Crystal, Functional, Remark, Rate per path of hopping in the easiest direction (25 °C) [s⁻¹], Rate per path of hopping in the easiest direction (100 °C) [s⁻¹], Rate per path of hopping in the easiest direction (250 °C) [s⁻¹], Rate per path of hopping in the easiest direction (400 °C) [s⁻¹]
Zn_1 on monolayer MoS₂, transition-state theory on PBEsol with r²SCAN+rVV10's prefactor, "the same calculation in r2SCAN+rVV10 missed its lab check on barriers; only a scale, as the barrier is under 3 kT", 1.8e+11, 2.4e+11, 3.3e+11, 3.9e+11